Simulation summary

When As$_2$Ti$_3$Zr (I4mm) is calculated with r2SCAN, the shear modulus is 71 GPa and the Young's modulus is 184 GPa.
When Ba$_4$Pd(100) (P2/m) is calculated with r2SCAN, the adsorption energy of H by r2SCAN is -0.70 eV, the adsorption energy of O by r2SCAN is -2.60 eV and the adsorption energy of H less that of O by r2SCAN is 1.89 eV.